gas-phase reaction Ru(C2H5)Cp(CO)2 + cyclo[NHSiH2NHSiH2] → Ru(cyclo[NSiH2NHSiH2])Cp(CO)2 + C2H6, second reactant: a molecular model of a silazane ring of two Si; surface modeled: silicon nitride
functional: ωB97M-V//ωB97X-D3(BJ)
remark: not checked against measurements; a structure keeps a stray imaginary mode
enthalpy change from reactants to products at 298 K: -2.9 kJ mol⁻¹
reaction free energy ΔG at 100 °C and 1 bar: 5.9 kJ mol⁻¹
reaction free energy ΔG at 200 °C and 1 bar: 9.1 kJ mol⁻¹
reaction free energy ΔG at 300 °C and 1 bar: 12.6 kJ mol⁻¹
reaction free energy ΔG at 400 °C and 1 bar: 16.2 kJ mol⁻¹

a-Al₂O₃ (7.2 OH/nm²), tetrakis(dimethylamido)zirconium adsorbed, simulation cell cross-section 1.11 nm²
functional: transition-state theory on r2SCAN+rVV10
remark: not checked against measurements; crowded by its periodic images; includes a surface proton's move; one patch of a glass that a learned potential made; the slab has a lower form
Arrhenius Ea for molecular desorption at 250 °C: 2.04 eV
log10 of the pre-exponential factor for molecular desorption in s⁻¹ at 250 °C: 23.9
log10(k_des/s⁻¹) for molecular desorption at 150 °C: -0.5
log10(k_des/s⁻¹) for molecular desorption at 250 °C: 4.2
log10(k_des/s⁻¹) for molecular desorption at 350 °C: 7.3
log10(k_des/s⁻¹) for molecular desorption at 450 °C: 9.6

gas-phase EI fragmentation YCl₂I + e⁻ → [YCl₂]⁺ + I + 2e⁻
functional: ωB97M-V//ωB97X-D3(BJ)
remark: not checked against measurements
thermochemical threshold Eth(0 K): 10.37 eV

S-substitutional Br in freestanding ML 1T-HfS₂
functional: rev-vdW-DF2
remark: depends on the cell's size; a lower bound, as the guest's own compounds aren't counted; not checked against measurements
E^f[D^0] at the Hf-rich limit, with solid Br as the Br reservoir: -2.01 eV
E^f[D^0] at the S-rich limit, with solid Br as the Br reservoir: 0.35 eV

gas-phase electron-impact dissociative ionization e + Cr(CO)₄ → Cr(CO)₃⁺ + CO + 2e
functional: B2GP-PLYP-D3(BJ)//ωB97X-D3(BJ)
remark: this method's mean absolute error is over its lab check's limit
thermochemical threshold Eth(0 K): 8.65 eV

vacant N site near the interface of Si₃N₄ on both polar faces of GaN, GaN (0001) Ga-face against Si₃N₄, interface 1, 1.4 Å into GaN, site bonded to 4 Ga
functional: TASK
remark: one site in one model; one charge is only metastable; the same calculation in HSE06 missed its lab check
thermodynamic charge transition level ε(+3/+1) referenced to the GaN valence band maximum: -0.08 eV
thermodynamic charge transition level ε(+2/+1) referenced to the GaN valence band maximum: -0.20 eV

WC-type niobium(III) nitride (No. 187), relaxed using the r2SCAN functional
functional: r2SCAN with spin–orbit coupling + Boltzmann transport with a constant mean free path
remark: the same calculation in r2SCAN missed its lab check
Hall carrier concentration nH at 295 K (from the magnitude of the mean RH): 0.124 ×10²² cm⁻³
ratio of Hall mobility to mean free path (in nm) at 295 K: 5.37 cm²/(V s)

aqueous half-reaction [RuOF4(H2O)] + 2 H⁺ + 2 e⁻ ⇌ [RuF4(H2O)2]
functional: PBE0-D3(BJ)/SMD//B3LYP-D4 with no outer waters
remark: the same calculation in ωB97M-V/SMD missed its lab check; the method's mean absolute error on like measurements is 0.38 V
E° vs SHE: 1.80 V

interstitial O in amorphous In-Ga oxide (In:Ga = 1:5), at a site where it rests at charge 0 as a peroxide ion, with O bonded to Ga at 1.91 Å, Ga at 2.07 Å, and O bonded to Ga at 1.98 Å, Ga at 2.29 Å
functional: HISS
remark: a learned potential made the glass; not checked against measurements, and a related check on crystals missed; one site in one model
E_CBM - E(0/2-): 1.55 eV
E(0/2-) - E_VBM: 2.63 eV

acidic Si–O hydrolysis (cluster: Si(CH₃)₂(OH)-OSiH₃, model for: low-k SiCOH, etchant: aq. H₃O⁺), 3 added explicit waters, c(etchant) = 1 mol/L, along the associative path
functional: B3LYP-D4/C-PCM
remark: this method missed its lab check; probably too high, as the hydronium must stay beside the bond
Gibbs energy change at 25 °C on going from the structure at the foot of the ωB97M-V barrier to the one at its top: 108.9 kJ mol⁻¹

gaseous Si(OMe)3(OSiH3)
functional: PBE0-D3(BJ)
electric dipole moment: 1.03 D
HOMO energy level: -8.24 eV
calculated energy difference between the LUMO and the HOMO: 8.02 eV
zero-point vibrational energy (ZPVE): 418.5 kJ mol⁻¹
S°(298 K): 504 J/(mol K)
harmonic ν̃ of the most intense IR band: 1152 1/cm

O-site vacancy in amorphous quaternary In–Ga–Zn–O, In:Ga:Zn = 5:1:6, N = 162 atoms, sample 5
functional: HSE06 + transition-state theory with r2SCAN prefactors
remark: a learned potential made the glass; not checked against measurements
base-10 logarithm of the defect diffusivity in cm²/s at 100 °C in the +2 charge state: -15.5
base-10 logarithm of the defect diffusivity in cm²/s at 200 °C in the +2 charge state: -12.4
base-10 logarithm of the defect diffusivity in cm²/s at 300 °C in the +2 charge state: -10.5
base-10 logarithm of the defect diffusivity in cm²/s at 400 °C in the +2 charge state: -9.1

a-InGaZnO₄ with interstitial H, Fermi level at the conduction band edge, relative to ½H₂
functional: HSE06 (relaxed in HSE06)
remark: a learned potential made the glass; the activation energy is too high, to judge by measurements
sample-to-sample σ of the lowest-site formation energy plus long-range migration barrier, q = +1: 0.06 eV

F⁻-induced cleavage of the Ge–O bond in a Ge(OH)₃-OSiH₃ cluster representing the oxide of SiGe in water, 3 added explicit waters, c(etchant) = 1 mol/L, along the associative path
functional: r2SCAN-D4/SMD//B3LYP-D4
remark: this method missed its lab check
complexation free energy at 25 °C (reactant complex minus separated reactants): 1.7 kJ mol⁻¹
ΔG‡(TS1) vs. separated reactants (Ge–F formation, 25 °C): 10.2 kJ mol⁻¹
G(adduct intermediate) − G(separated reactants) at 25 °C: -2.1 kJ mol⁻¹
Gibbs energy at 25 °C of the second transition state, where the germanium–oxygen bond breaks, referenced to infinitely separated reactants: 40.8 kJ mol⁻¹
Gibbs free energy of the product complex relative to the separated reactants at 25 °C: 7.6 kJ mol⁻¹

pristine (1̄11) facet of m-HfO₂, C atom (bonded to 3 H and C) of intact adsorbed EtSH, surface coverage 0.76 nm⁻²
functional: r2SCAN+rVV10
remark: at best metastable, as a reacted form is lower
carbon–hydrogen bond length: 1.09 angstrom
r(C-C): 1.52 angstrom
height relative to the topmost heavy atom of the surface before adsorption: 2.4 angstrom

the gas-phase oxidative addition Rh(acac) + H2 → RhH2(acac), acac: acetylacetonate
functional: r2SCAN-D4//ωB97X-D3(BJ)
remark: the same calculation in ωB97M-V missed its lab check on activation energies; a ground state's spin is unsure; a lower saddle may exist
ΔHTS (298 K, singlet, step 2 of 2, vs. separated reactants): -95.8 kJ mol⁻¹